Simulation summary

Compound, Space group, System, Method, Remark, Surface energy [J/m²]
(100) ZrTi4Ir surface, C2/m, film thickness 8.1 Å, HSE, doubtful: it includes the strain energy of another functional's geometry, 2.42